Simulation summary

## PtCuTe4 (platinum copper telluride) (P2/m)
SCAN+rVV10 results
D(E) averaged from about 0.4 eV below to about 0.4 eV above E_F: 0.484 states/eV per atom

## Nb5Si3 (Fmmm), Au substituting for Si (site 2 of 3), 1 in 12
HISS results
D(E) averaged from about 0.4 eV below to about 0.4 eV above E_F: 0.246 states/eV per atom

## Sc3Pd2In3 (P-62m), (10-10) surface, 12.8 Å film
optB88-vdW results
calculated band gap: 0.00 eV

## SnCsFBr2(010) surface (P2_1/m), 6.6 Å thick film
r2SCAN results
remark: doubtful: the cells may differ in a second way, such as a distortion that only some of them made, so their differences needn't come from the stated change
valence band maximum below the vacuum level: 5.98 eV

## Ca3Cu7Zn2 (C2/m)
HISS results
D(E) averaged from about 0.4 eV below to about 0.4 eV above E_F: 0.364 states/eV per atom

## NbW intermetallic, (111) film, roughly 7 Å in thickness, outermost Nb sites occupied by V
AM05 results
vacuum work function: 3.40 eV

## MnAsS4 (C2/m), sheet, 2 ML
rVV10 results
D(E) averaged from about 0.2 eV below to about 0.2 eV above E_F: 0.162 states/eV per atom
spin polarization near E_F: 4.52 %
maximum site-projected spin moment: 2.436 Bohr magnetons

## orthorhombic perovskite CrCaO3
PBEsol results
remark: not the ground state
magnetic moment: 0.40 Bohr magnetons per atom